r2SCAN+D4 run on LiTlCl4 (C2/m), ultrathin sheet, 1 ML finished: cleavage energy = 0.14 J/m²
HISS run on PbO (P4/nmm), Er substituting for Pb, 1 in 16 (remark: doubtful: the run may have ended in a false, metastable or unconverged electronic or spin state) finished: cell spin magnetic moment = 2.5 Bohr magnetons, maximum local spin moment = 2.382 Bohr magnetons
HSE03 run on Cs2SCl4Br2 (I4/mmm), (100) surface plane, 11.1 Å thick film finished: electron affinity (EA) = 3.98 eV
LDA run on TaS2H (R3m) finished: volume per atom = 14.3 Å3/atom
PBEsol run on Sc4GeTe3 (Cmmm), germanium-site indium, 1 in every 4 substituted finished: ΔE_sub = 1.56 eV
r2SCAN run on thortveitite-type In2Ge2O7 (C2/m), Fe substituting for In, 1 in 8 finished: cell spin magnetic moment = 5 Bohr magnetons, maximum local spin moment = 4.073 Bohr magnetons
PBEsol run on PtCo2CuAl4 (I4/mmm) finished: calculated E_g = 0.00 eV
HSE06 run on Ni2CuIn (I-4m2), neutral In vacancy, 32-atom cell, from the pure elements (remark: doubtful: it includes the strain energy of another functional's geometry) finished: formation enthalpy = 2.50 eV
PET-MAD-S 1.6 (machine-learned potential) run on CaIn5O8 (F-43m), indium-site zinc (4-fold site), 1 in every 20 substituted finished: ΔE_sub = -1.11 eV
TM run on CsKMnCl4Br2 (I-4m2) (remark: doubtful: it includes the strain energy of another functional's geometry) finished: ΔH_f = -1.55 eV per atom
r2SCAN+rVV10 run on Pt3NiO8 (R-3m), ultrathin sheet, layer count 2 finished: mean NN distance = 1.947 Å, distance between the outermost atomic planes = 6.272 Å, average spacing between adjacent layers = 4.293 Å
HSE06 run on GeS, germanium-site indium in a sheet, 1 in every 16 substituted finished: calculated largest eigenvalue gap in the neighborhood of the Fermi level = 1.520 eV, calculated electronic gap between occupied and empty levels = 1.520 eV, cell spin magnetic moment = 1 Bohr magnetons, maximum local spin moment = 0.207 Bohr magnetons
r2SCAN run on MoW3Pt4 (Fmm2) finished: volume per atom = 15.3 Å3/atom
r2SCAN run on HfW2TiO8 (Imm2), N substituting for O (site 1 of 4), 12.5% N finished: DOS near E_F (about ±0.4 eV) = 0.536 states/eV per atom
PBEsol run on Ca2Ag7Al3 (P2/m), neutral silver on the aluminum site (next to 7 Ag and 1 Al), 24-atom supercell, referenced to the pure elements finished: formation enthalpy = 0.46 eV
HISS run on Hf2WTiO8 (Pm), Cl substituting for O (site 6 of 8), 1 in 16 (remark: doubtful) finished: cell spin magnetic moment = 5 Bohr magnetons
PBEsol run on Al5PAsSb3 (R3m), (11-20) surface plane, 8.4 Å thick film finished: IP = 5.08 eV
PET-OMAD-S (machine-learned potential) run on Pb3P2Se6 (P-3) finished: second-order elastic constant C44 = 17.56 GPa, Γ-point frequency of the computational cell's topmost phonon branch = 355.9 1/cm, Poisson's ratio (Voigt–Reuss–Hill average) = 0.376, isotropic aggregate V_P = 2.719 km s⁻¹, S-wave velocity of the polycrystalline material = 1.214 km s⁻¹, elastic Debye temperature θ_D = 134.8 K
r2SCAN run on Au6Ag5Cu (Immm), (001) surface plane, 18.2 Å thick film finished: γ_surf = 1.03 J/m²
r2SCAN+D3(BJ) run on Hf3S5Se (Cm) finished: volume per atom = 22.7 Å3/atom
HISS run on BaMn2Ge2 (I4/mmm), (101) surface plane, 11.5 Å thick film finished: magnetic moment = 1.60 μ_B/atom
PBEsol run on Mg3MnO4 (I4/mmm) (remark: not the ground state) finished: DOS near E_F (about ±0.2 eV) = 0.081 states/eV per atom, spin polarisation near the Fermi level = -41.98 %, G_Hill = 99.70 GPa, Young's modulus (Voigt–Reuss–Hill average) = 244.7 GPa, second-order elastic constant C11 = 250.3 GPa, second-order elastic constant C12 = 84.78 GPa
AM05 run on Pt2NiZn (I4/mmm), (100) surface, 7.8 Å film (remark: doubtful: it includes the strain energy of another functional's geometry) finished: γ_surf = 2.35 J/m²
PBEsol run on Rb2CoF4 (I4/mmm), (001) surface plane, 20.5 Å thick film finished: magnetic moment = 0.43 μ_B/atom
PBEsol run on RhTeCl, ultrathin sheet finished: IP = 5.42 eV
PBEsol run on Y2PdAu3Ga4 (P-4m2), neutral Au vacancy (5-fold site), 30-atom cell, from the pure elements finished: formation enthalpy = 1.32 eV
rev-vdW-DF2 run on CrPdP, (10-10) slab, ~11 Å thick finished: work function φ = 4.53 eV
r2SCAN run on TiTa4Mn5 (P4/mmm) finished: volume per atom = 13.9 Å3/atom
mBEEF run on ZrIrCoZn (F-43m), iridium-site platinum, 1 in every 8 substituted finished: spin polarisation near the Fermi level = -16.17 %, maximum local spin moment = 1.220 Bohr magnetons
PBEsol run on SrNi4Sn2 (I4/mcm), (101) surface, 10.9 Å film finished: γ_surf = 1.31 J/m²
RS-DDH run on RhF3 (Fd-3m), O substituting for F, 1 in 24 finished: calculated largest eigenvalue gap in the neighborhood of the Fermi level = 3.514 eV, calculated electronic gap between occupied and empty levels = 3.514 eV, cell spin magnetic moment = 1 Bohr magnetons, maximum local spin moment = 0.573 Bohr magnetons
HSE06 run on Ga8P5As3 (R3m), neutral P vacancy (site 4 of 5), 48-atom cell, from the pure elements (remark: doubtful: it includes the strain energy of another functional's geometry) finished: formation enthalpy = 3.97 eV